Al2STe2 (Imm2) was studied in r2SCAN (remark: doubtful), where its mean electron mass equals 0.37 m_e.